Calculated properties

Tl2NiAs4Se8 [P-1, No. 2]; r2SCAN+rVV10; volumetric mass density 5.89 g/cm3; E_hull (compound itself excluded from the hull) 48 meV atom⁻¹; cohesive energy (E_coh) 3.11 eV per atom
Ni3Ge2 [Pmma]; r2SCAN; volumetric mass density 8.53 g/cm3; E_hull (compound itself excluded from the hull) 10 meV atom⁻¹; cohesive energy (E_coh) 4.60 eV per atom; DOS at E_F 0.52 per eV per atom
Tb2Fe3Al [P6_3/mmc, No. 194]; r2SCAN (remark: 4f moments left out); net spin moment 0.00 μB per atom
RuBe2Al4 [Cmmm, No. 65]; PBEsol; atomic volume 13.5 A^3/atom